{"formula": "(110)-oriented tetragonal Ti2FePt surface", "sg": "P4/mmm", "case": "6.0 Å thin film", "xc": "r²SCAN", "density of states within about 0.2 eV of the Fermi energy [states/eV per atom]": 0.646}
{"formula": "monoclinic Ti2Sn2S5Se3", "sg": "Cm", "case": "As at the S position (As(S)) (site 3 of 4), 1 of 10 replaced", "xc": "r2SCAN+D3(BJ)-ATM", "remark": "doubtful: it includes the strain energy of another functional's geometry", "energy of substitution [eV]": 2.07}
{"formula": "SnGeSi6", "sg": "Pmm2", "case": "neutral Sn vacancy, 32-atom cell", "xc": "LDA", "remark": "doubtful", "total magnetic moment per cell [Bohr magnetons]": 0.004}
{"formula": "(110)-oriented monoclinic Hf2Co4Ga3 surface", "sg": "C2/m", "case": "11.1 Å thin film", "xc": "r²SCAN", "remark": "doubtful: the cells may be in different spin or electronic states, so their differences needn't come from the stated change", "net spin moment [μ_B/atom]": 0.33}